DFT results

1. orthorhombic ordered Ba0.5Sr0.5HfTe3 in Pmn21: r2SCAN with spin-orbit coupling Rashba coefficient of the conduction edge in r2SCAN 0.44 eV Å, share of the conduction edge's spins on one axis in r2SCAN 91 %, overall share of the conduction edge's spins on one axis in r2SCAN 88 %, valley splitting of the valence edge in r2SCAN 0.000 meV